Compound, Space group, System, observed, Theory, Remark, Result
Ti2Co3Si, R-3m, -, -, DFT-r2SCAN, -, bulk modulus B0 223 GPa
FeRhO4, I41md, -, -, r2SCAN+U, -, E_f -1.16 eV/atom
triclinic Lu2MoO4(SeO3)2, P-1, -, -, DFT-r2SCAN, -, atomic volume 13.0 Å³/atom
CsNaMoO4, P3, -, -, r2SCANh, -, magnetization M 0.00 μB per atom
2H-LiTaS2, P6_3/mmc, -, -, DFT-r2SCAN, -, mass per unit volume 6.67 g/cm³; energy relative to competing phases -49 meV atom⁻¹; cohesive energy Ec 5.31 eV/atom
rhombohedral Cs3Zr2Cl9, R-3m, -, -, r2SCAN+rVV10, -, mass per unit volume 3.59 g/cm³; energy relative to competing phases 33 meV atom⁻¹; cohesive energy Ec 4.15 eV/atom
tetragonal Na2Mn2OS2, I4/mmm, -, -, r2SCAN+rVV10, -, magnetization M 0.00 μB per atom
tetragonal Cs3Rb2Br2Cl3, I4/mmm, -, -, DD-r2SCANH with spin-orbit coupling, -, minimum direct energy gap less the fundamental gap with the dielectric-dependent hybrid DD-r²SCANH 0.00 eV
trigonal KCu3O2, P-3m1, -, -, DFT-HSE06, -, E_f -0.74 eV/atom
L12 PdCu3, -, -, -, DFT-r2SCAN, -, E_f -0.10 eV/atom
orthorhombic lithium metatitanate (Li2TiO3), Cmc2_1, -, -, DFT-HSE06, -, calculated band gap Eg 5.94 eV
monoclinic LiLaSnP2, P2_1/c, -, -, DFT-r2SCAN, -, mass per unit volume 4.21 g/cm³; energy relative to competing phases 16 meV atom⁻¹; cohesive energy Ec 4.07 eV/atom
monoclinic potassium magnesium vanadate (KMgVO4), Cc, -, -, r2SCAN+rVV10, -, atomic volume 16.1 Å³/atom
cubic Ba2InRuO6, Fm-3m, -, -, DFT-r2SCAN, -, largest site-resolved magnetic moment 1.56 μ_B; magnetic polarization J 0.00 T; energy advantage of parallel spin alignment over the best alternative arrangement -28 meV per magnetic atom
monoclinic RbNaHgCl4, P2_1, -, -, r2SCAN+rVV10, -, calculated band gap Eg 2.93 eV
NbNF2, P4mm, -, -, DFT-HSE06, -, calculated band gap Eg 2.25 eV
orthorhombic ScB2C2, Pbam, -, -, DFT-PBE, -, shear modulus G 152.2 GPa; Young's modulus of elasticity 361 GPa
orthorhombic Zr2TiRu3As3, Amm2, -, -, DFT-r2SCAN, -, magnetization M 0.00 μB per atom
rhombohedral Al3V(OH)12, R-3, -, -, r2SCAN+rVV10, the magnetic order is undecided, largest site-resolved magnetic moment 1.55 μ_B; magnetic polarization J 0.12 T; energy advantage of parallel spin alignment over the best alternative arrangement 0.0 meV per magnetic atom
monoclinic Al3SbSe4, P2_1/m, -, -, r2SCAN+rVV10, -, atomic volume 26.7 Å³/atom
monoclinic Cs3MnO4, P2_1/m, -, -, r2SCAN+U, the magnetic order is undecided, magnetization M 0.00 μB per atom
cubic CsHgFeF6, F-43m, -, -, r2SCAN+U, -, atomic volume 17.4 Å³/atom
β-C2S, P2_1/c, -, -, DFT-r2SCAN, -, high-frequency dielectric constant ε∞ (r2SCAN) 3.10
monoclinic Ba3I5Cl, C2/m, -, -, DFT-PBE, -, magnetization M 0.00 μB per atom
Ce2Mg14Hg3, R-3m, -, -, DFT-PBE, -, calculated band gap Eg 0.00 eV
Na2NiO2, Cmc21, -, -, r2SCAN+rVV10, -, shear modulus G 32 GPa; Young's modulus of elasticity 86 GPa
tetragonal Li4OsO5, I4/m, -, -, DFT-r2SCAN, -, energy required to liberate one O2 molecule 3.99 eV per molecule; relative mass loss Δm/m0 for the first O2 release step 2.7 %
wurtz-stannite copper zinc silicon sulfide, -, -, "smallest direct gap 3.48 eV (wurtz-stannite, single crystal, E parallel to c, extrapolated to 0 K, piezoreflectance)", DFT-HSE06, -, calculated direct band gap 2.72 eV
orthorhombic UNiSi3, Cmmm, treated as non-magnetic, -, DFT-r2SCAN, -, calculated band gap Eg 0.00 eV
rhombohedral NaLuTe2, R-3m, -, -, r2SCAN+rVV10, -, mass per unit volume 6.27 g/cm³; energy relative to competing phases -108 meV atom⁻¹; cohesive energy Ec 4.17 eV/atom
zavaritskite (bismuth oxide fluoride), P4/nmm, -, density 9.1 g/cm³ (E0_1 type), r2SCAN+rVV10, -, mass per unit volume 9.45 g/cm³; energy relative to competing phases -33 meV atom⁻¹; cohesive energy Ec 4.11 eV/atom
orthorhombic HfSnSeS2, Pnma, "gap: HSE06, wavelength: 589, thickness: 500", -, r2SCAN+rVV10 with independent particles and HSE06's gap, -, high-frequency dielectric constant ε∞ in the independent-particle approximation 8.77